{"compound": "Ca(OH)2 on BiTeBr", "method": "HSE06 with r2SCAN's spin-orbit shift", "calculated energy gap of the bottom layer [eV]": 1.41, "calculated energy gap of the top layer [eV]": 5.13}